Formula & Functional & Remark & Thermodynamic energy threshold E$_{thr}$ at 0 K [eV] \\
\hline
the gas-phase dissociative ionization e⁻ + IrCl3(OH) → IrCl2(OH) + Cl⁺ + 2 e⁻ & CCSD(T)//ωB97X-D3(BJ) & not checked against measurements; a ground state's spin is unsure & 15.18 \\